First-principles data

Calculations on tetragonal Pd3Cu2 (110) (P4/mmm) (7.7 Å thick) with DFT (r2SCAN) yield a mean distance to the nearest neighbour of 2.590 Å, a distance between the film's outermost nuclei of 5.907 Å and a shortest distance between two atoms of 2.545 Å.
With DFT (r2SCAN), we obtain for tetragonal Ir4Ni (100) (I4/m) (14.9 Å thick) a mean distance to the nearest neighbour of 2.625 Å, a distance between the film's outermost nuclei of 14.11 Å and a shortest distance between two atoms of 2.580 Å.
With DFT (r2SCAN), we obtain for orthorhombic RuGa2 (001) (Fddd) (10.8 Å thick) a mean distance to the nearest neighbour of 2.549 Å, a distance between the film's outermost nuclei of 8.864 Å and a shortest distance between two atoms of 2.490 Å.
With DFT (r2SCAN), we obtain for Heusler VNi2Ga (110) (4.0 Å thick) a mean distance to the nearest neighbour of 2.344 Å, a distance between the film's outermost nuclei of 2.307 Å and a shortest distance between two atoms of 2.307 Å.